Simulation summary

K2NaGaAs2, (010) film, about 7 Å thick by HISS -> theoretical minimum direct band gap 1.445 eV
SrCu₂Al₃ (Cmcm, no. 63), neutral copper-site vacancy, 24-site supercell by r²SCAN -> D(E) averaged from about 0.4 eV below to about 0.4 eV above EF 0.277 states/eV per atom
Sr₂AuSb (P4/mmm, no. 123), neutral gold interstitial, 32-atom cell, μi = μi(pure element) by r²SCAN -> E_f -0.13 eV
LaHfSbO₆ (P312, no. 149) by SevenNet-l3i5 (machine-learned potential) (remark: without LO-TO splitting) -> highest-frequency Γ mode without LO–TO splitting 627 cm⁻¹
LaPtSbO₆ (P312, no. 149) by PBEsol -> bulk modulus 147 GPa
HfMnIr₂ (Pmmm, no. 47), neutral hafnium-on-iridium antisite (site 2 of 2), 32-atom cell, μi = μi(pure element) by r²SCAN -> E_f 2.24 eV
Mn3Fe5 (Pmm2) by MEAM (force field) -> cell volume per atom 12.0 Å3/atom
Pt₂Si₃ (P6₃/mmc, no. 194), iron replacing silicon (6-fold site), x_Fe = 16.7% by r²SCAN -> lattice parameter along the a axis 3.914 Å, cell length c 12.01 Å, average distance from the dopant site to its 6 nearest neighbors 2.646 Å, change in average atomic volume 0.219 %
Hf4InGeN2 (P-6m2) by vdW-DF3-opt2 -> D(E) averaged from about 0.4 eV below to about 0.4 eV above EF 0.387 states/eV per atom
SiN2 (Pa-3), (110) surface, 7.9 Å film by WC (remark: doubtful: it includes the strain energy of another functional's geometry) -> surface energy per unit area 4.85 J m-2
Co₂Al₃ (R-3m, no. 166), (10-11) slab, 9.4 Å thick by r²SCAN -> mean NN distance 2.398 Å, film thickness measured between the outermost atomic centers 8.026 Å, separation of the closest pair of atoms 2.324 Å
Hf4S4SeTe3 (P3m1), Nb substituting for Hf (next to 3 S and 3 Se), 1 in 12 by rVV10 -> D(E) averaged from about 0.4 eV below to about 0.4 eV above EF 0.370 states/eV per atom
Ba₆NiCu (P-31c, no. 163), (11-20) slab, 7.6 Å thick by BLYP (remark: doubtful: it includes the strain energy of another functional's geometry) -> surface energy per unit area 0.49 J m-2
L10 PtMn, tungsten replacing platinum, substituted fraction x = 1/16 by HSE06 (remark: doubtful: the run may have ended in a false, metastable or unconverged electronic or spin state) -> D(E) averaged from about 0.4 eV below to about 0.4 eV above EF 0.338 states/eV per atom, largest local magnetic moment (spin contribution) 4.231 μB
SrGa₂Se₂Te₂ (Cccm, no. 66), antimony replacing selenium, substituted fraction x = 1/8 by PBEsol -> total spin moment per cell 1 μB, largest local magnetic moment (spin contribution) 0.274 μB
Ni₈P (I4/mmm, no. 139), (100) slab, 10.9 Å thick by r²SCAN -> D(E) averaged from about 0.2 eV below to about 0.2 eV above EF 0.940 states/eV per atom, spin polarisation in the vicinity of the Fermi level -60.77 %, largest local magnetic moment (spin contribution) 0.999 μB
Si2GeSn (Ama2), (100) surface, 12.1 Å film, hydrogen-capped by r²SCAN -> VBM depth below vacuum 4.53 eV
TiGa (I4₁/amd, no. 141), (001) slab, 4.8 Å thick by HSE06 -> electron work function 4.01 eV
Rh3AuZn4 (Pmmm), Cd substituting for Au, 1 in 4 by AM05 (remark: doubtful: it includes the strain energy of another functional's geometry) -> energy of substitution 0.57 eV
TiRuCoGe (F-43m, no. 216) by WC -> D(E) averaged from about 0.2 eV below to about 0.2 eV above EF 0.512 states/eV per atom, Fermi-surface average of vF 2.444 10⁵ m/s, spin polarisation in the vicinity of the Fermi level 80.36 %, largest local magnetic moment (spin contribution) 0.785 μB
In₄Al₂NP₅ (Pm, no. 6), silicon replacing phosphorus (site 4 of 5), substituted fraction x = 1/10 by SCAN+rVV10 (remark: doubtful: the moment doesn't fit the electron count, so bands are partly filled on this k-mesh) -> theoretical energy gap between occupied and unoccupied states 0.000 eV
NiYb (Pnma), (010) surface, 7.8 Å film by PET-OMat-S (machine-learned potential) -> surface energy per unit area 1.30 J m-2
Au₂Zn₂Al, (010)-cut slab, thickness ≈ 14 Å, indices referred to the ordered cell, Cu substituted for the outermost Au by HSE06 -> theoretical energy gap 0.00 eV
K₄BaU₃O₁₂ (Im-3m, no. 229), niobium replacing uranium, substituted fraction x = 1/6 by PBEsol -> largest local magnetic moment (spin contribution) 0.151 μB